DFT results

| Crystal | Case | Functional | Remark | Result |
|---|---|---|---|---|
| 4H-SiC | ($\mathrm{Mg_{Si}}$–$\mathrm{V_{C}}$) defect complex, at the h site of C and the k site of Si, spin moment 0 μB in charge state 0 and 1 μB in charge state -1 | r2SCAN meta-GGA | such values missed their lab check | spectral width of the emission at T = 0 K (h⁺ capture, initial q = -1) 0.37 eV |
| In-Ga-Zn oxide (amorphous, 2:1:2 metal atomic ratio) | In atom (bonded to 4 O; to 5 O without the defect; 2.22 Å from the defect) at an O vacancy (charge 0; the missing O was bonded to 1 In, 1 Ga and 1 Zn; nearest metals Ga at 1.5 Å, Zn at 1.6 Å, In at 2.2 Å, Zn at 3.3 Å and Zn at 3.4 Å) | HSE06 on r2SCAN geometries | such values missed their lab check, which had only other elements; a learned potential made the glass | QCC C_Q for In-115 231 MHz |
| an isolated pair of neutral Mn and Co atoms | lowest electronic state found, relative to the separate atoms | scalar-relativistic PBE0 | not checked against measurements | pair interaction energy at an interatomic distance of 0.25 Å 7359.9 eV; pair interaction energy at an interatomic distance of 0.3 Å 4731.7 eV; pair interaction energy at an interatomic distance of 0.35 Å 3212.9 eV; pair interaction energy at an interatomic distance of 0.4 Å 2279.8 eV; pair interaction energy at an interatomic distance of 0.45 Å 1597.0 eV; pair interaction energy at an interatomic distance of 0.5 Å 1110.1 eV |
| MoOCl$_{4}$* → MoCl$_{4}$* + O* on Mo(110) precovered with 23.2 B/nm² | 1.12 nm² surface supercell | RPBE//rev-vdW-DF2 | an adsorbed state may be short-lived; an earlier saddle may be higher | activation energy from the adsorbed reactant 0.67 eV |
| gaseous POF | name: fluorooxophosphorus | binary-encounter-Bethe (BEB) theory on Hartree-Fock orbitals with an ωB97M-V threshold | not checked against measurements | Maxwellian EII rate coefficient at kT_e = 2 eV 3.4e-17 m³/s; Maxwellian EII rate coefficient at kT_e = 3 eV 4.1e-16 m³/s; Maxwellian EII rate coefficient at kT_e = 5 eV 3.6e-15 m³/s; Maxwellian EII rate coefficient at kT_e = 10 eV 2.4e-14 m³/s |
| Al(N(CH3)2)2Cl adsorbed on Al-terminated θ-CuAl2(001) | - | rev-vdW-DF2 | this method missed its lab check | E$_{ad}$ (negative = bound) -2.80 eV; ΔE$_{form}$, energy zero set by solid Al and CH$_{4}$, NH$_{3}$, HCl and H$_{2}$ gases -0.61 eV |
| Co(0001) with an adatom | reaction Co* + 2 Htfac(g) → Co(tfac)2(g) + H2(g) (tfac = trifluoroacetylacetonate) at the added Co atom (originally bonded to 3 Co), surface unit cell of 1.31 nm² | rev-vdW-DF2//r2SCAN+rVV10 | not checked against measurements; another spin state is close in energy | overall ΔE per removed atom -0.01 eV |
| HF-covered hydroxylated α-Al$_{2}$O$_{3}$(0001) (bridging OH 15.3 nm⁻², HF 0.7 nm⁻²) | removal of one surface atom as H2O(g), surface unit cell of 1.37 nm² | RPBE//r2SCAN+rVV10 | not checked against measurements; a rebuilt layer, which a real surface needn't reach; an upper bound | E$_{rem}$, lowest value among the sites found, any ligands sourced from the surface 0.24 eV |